Computed values

[r2SCAN meta-GGA] Er3CuGeS7 (P63): vibrational free energy at 50 K = 37 meV/atom, vibrational free energy at 100 K = 34 meV/atom, vibrational free energy at 200 K = 16 meV/atom, vibrational free energy at 298 K = -11 meV/atom, vibrational free energy at 600 K = -136 meV/atom, vibrational free energy at 1000 K = -362 meV/atom
[r2SCAN meta-GGA] La2Be2O5 (C2/c): vibrational free energy at 50 K = 76 meV/atom, vibrational free energy at 100 K = 74 meV/atom, vibrational free energy at 200 K = 65 meV/atom, vibrational free energy at 298 K = 50 meV/atom, vibrational free energy at 600 K = -32 meV/atom, vibrational free energy at 1000 K = -194 meV/atom
[r²SCAN+U] BaLa4Cu4FeO13 (P4/m): vibrational free energy at 50 K = 51 meV/atom, vibrational free energy at 100 K = 49 meV/atom, vibrational free energy at 200 K = 37 meV/atom, vibrational free energy at 298 K = 16 meV/atom, vibrational free energy at 600 K = -88 meV/atom, vibrational free energy at 1000 K = -282 meV/atom
[r2SCAN meta-GGA] Ag2PbO2 (C2/c): vibrational free energy at 50 K = 38 meV/atom, vibrational free energy at 100 K = 32 meV/atom, vibrational free energy at 200 K = 10 meV/atom, vibrational free energy at 298 K = -22 meV/atom, vibrational free energy at 600 K = -161 meV/atom, vibrational free energy at 1000 K = -404 meV/atom
[r2SCAN meta-GGA] Hf5Ge3 (P63/mcm): vibrational free energy at 50 K = 27 meV/atom, vibrational free energy at 100 K = 23 meV/atom, vibrational free energy at 200 K = 2 meV/atom, vibrational free energy at 298 K = -30 meV/atom, vibrational free energy at 600 K = -172 meV/atom, vibrational free energy at 1000 K = -420 meV/atom
[r2SCAN meta-GGA] La2MgRuO6 (R-3): vibrational free energy at 50 K = 59 meV/atom, vibrational free energy at 100 K = 57 meV/atom, vibrational free energy at 200 K = 46 meV/atom, vibrational free energy at 298 K = 27 meV/atom, vibrational free energy at 600 K = -67 meV/atom, vibrational free energy at 1000 K = -250 meV/atom
[r2SCAN meta-GGA] Cs3Mo2O7Br (P63/mmc): vibrational free energy at 50 K = 51 meV/atom, vibrational free energy at 100 K = 45 meV/atom, vibrational free energy at 200 K = 23 meV/atom, vibrational free energy at 298 K = -8 meV/atom, vibrational free energy at 600 K = -143 meV/atom, vibrational free energy at 1000 K = -377 meV/atom
[r2SCAN meta-GGA] Al2GeS (I-42d): vibrational free energy at 50 K = 45 meV/atom, vibrational free energy at 100 K = 43 meV/atom, vibrational free energy at 200 K = 30 meV/atom, vibrational free energy at 298 K = 8 meV/atom, vibrational free energy at 600 K = -101 meV/atom, vibrational free energy at 1000 K = -303 meV/atom
[r²SCAN+rVV10] Rb3NaTh2S6 (C2/m): vibrational free energy at 50 K = 27 meV/atom, vibrational free energy at 100 K = 22 meV/atom, vibrational free energy at 200 K = -1 meV/atom, vibrational free energy at 298 K = -34 meV/atom, vibrational free energy at 600 K = -180 meV/atom, vibrational free energy at 1000 K = -434 meV/atom
[r2SCAN meta-GGA] YNi4Si (Cmmm): vibrational free energy at 50 K = 38 meV/atom, vibrational free energy at 100 K = 35 meV/atom, vibrational free energy at 200 K = 21 meV/atom, vibrational free energy at 298 K = -4 meV/atom, vibrational free energy at 600 K = -122 meV/atom, vibrational free energy at 1000 K = -337 meV/atom
[r²SCAN+rVV10] Ag2MnP2S6 (C2/c): vibrational free energy at 50 K = 43 meV/atom, vibrational free energy at 100 K = 39 meV/atom, vibrational free energy at 200 K = 22 meV/atom, vibrational free energy at 298 K = -5 meV/atom, vibrational free energy at 600 K = -128 meV/atom, vibrational free energy at 1000 K = -349 meV/atom
[r²SCAN+U] Ca2CoSbO6 (P21/c): vibrational free energy at 50 K = 63 meV/atom, vibrational free energy at 100 K = 62 meV/atom, vibrational free energy at 200 K = 54 meV/atom, vibrational free energy at 298 K = 38 meV/atom, vibrational free energy at 600 K = -47 meV/atom, vibrational free energy at 1000 K = -217 meV/atom
[r²SCAN+U] Sr3CaMn2O8 (P4mm): vibrational free energy at 50 K = 59 meV/atom, vibrational free energy at 100 K = 58 meV/atom, vibrational free energy at 200 K = 48 meV/atom, vibrational free energy at 298 K = 31 meV/atom, vibrational free energy at 600 K = -60 meV/atom, vibrational free energy at 1000 K = -237 meV/atom